We ran r2SCAN on Ta3FeRu2 in Cmmm and found that its site moments (Fe) is 2.16 μB and its site moments (Ru) is 0.13 μB.
When Ni3RhPd in P-1 is calculated with r2SCAN, the site moments (Rh) is 0.88 μB and the site moments (Pd) is 0.32 μB.
When NpMoO4 in Cmmm is calculated with r2SCAN+U, the site moments (Np) is 2.02 μB and the site moments (Mo) is 1.67 μB.
When double perovskite Y2CoMnO6 is calculated with r2SCAN+U, the site moments (Co) is 2.54 μB and the site moments (Mn) is 2.73 μB.
When MnBr2Cl in Pnna is calculated with r2SCAN+U+rVV10, the site moments (Mn) is 4.02 μB and the site moments (Br) is -0.11 μB.
When Ca8SnGe2 in C2/m is calculated with r2SCAN, the site moments (Sn) is -0.10 μB.
We ran r2SCAN+rVV10 on Fr2LiCmBr6 in Fm-3m and found that its site moments (Cm) is 6.73 μB.
When Cr5MnCo6 in Cmmm is calculated with r2SCAN, the site moments (Mn) is 3.16 μB.
We ran r2SCAN on TiTaC in P3m1 and found that its site moments (Ti) is 0.14 μB and its site moments (Ta) is 0.06 μB.
We ran r2SCAN+U on Ac3NiGa2O9 in P-3m1 and found that its site moments (Ni) is 1.25 μB.
We ran r2SCAN on Cu2InF6 in Pnnm and found that its site moments (Cu) is 0.43 μB.
We ran r2SCAN+rVV10 on CsUPo2 in P63/mmc and found that its site moments (U) is 2.89 μB and its site moments (Po) is -0.05 μB.
We ran r2SCAN on SrMg2IrGa in P4/mmm and found that its site moments (Sr) is 0.06 μB and its site moments (Ir) is 0.04 μB.
We ran r2SCAN+rVV10 on C30H16Cl2CuN4O4 in P-1 and found that its site moments (Cu) is 0.61 μB and its site moments (Cl) is 0.09 μB.
We ran r2SCAN on CeB12H12 in P31c and found that its site moments (Ce) is 1.60 μB.
We ran r2SCAN on SrVOSe2 in C2/m and found that its site moments (O) is -0.06 μB.
We ran r2SCAN on NiRh in C2/m and found that its site moments (Ni) is 0.98 μB and its site moments (Rh) is 0.78 μB.
We ran r2SCAN+rVV10 on Tl4YNp3Se8 in R-3m and found that its site moments (Np) is 3.72 μB.
When Sc4CoCu2Zn in R-3m is calculated with r2SCAN, the site moments (Co) is 1.31 μB and the site moments (Zn) is 0.04 μB.
When BaIrZnIn2 in P4/mmm is calculated with r2SCAN, the site moments (Ba) is 0.05 μB and the site moments (Ir) is 0.07 μB.
We ran r2SCAN on CdCr2Se3S in Imm2 and found that its site moments (S) is -0.08 μB.
When TlNp2Br8 in P-1 is calculated with r2SCAN+rVV10, the site moments (Np) is 3.40 μB.
We ran r2SCAN on TiCrRuGa in F-43m and found that its site moments (Ti) is -0.24 μB, its site moments (Cr) is 3.02 μB, its site moments (Ru) is 0.09 μB and its site moments (Ga) is -0.05 μB.
When SrAuGe in P6_3/mmc is calculated with r2SCAN, the site moments (Au) is 0.04 μB and the site moments (Ge) is 0.08 μB.
When HfMnIr2 in Fm-3m is calculated with r2SCAN, the site moments (Mn) is 4.09 μB and the site moments (Ir) is 0.43 μB.
We ran r2SCAN+rVV10 on Hg2PaCl5 in I4/mmm and found that its site moments (Pa) is 0.55 μB.
We ran r2SCAN+rVV10 on Rb2Pa2S5 in Cmce and found that its site moments (Pa) is 0.80 μB.
We ran r2SCAN+U on Li2CdNpF8 in I-4 and found that its site moments (Np) is 2.62 μB.
We ran r2SCAN on CaEu2B10O19 in C2 and found that its site moments (Eu) is 5.96 μB.
When Ba5AuP in P2_1/m is calculated with r2SCAN+rVV10, the site moments (Au) is 0.06 μB.
We ran r2SCAN on Ni6PtCu2 in C2/m and found that its site moments (Pt) is 0.25 μB.
When TlNpPuO6 in C2/m is calculated with r2SCAN+U, the site moments (Pu) is 2.72 μB.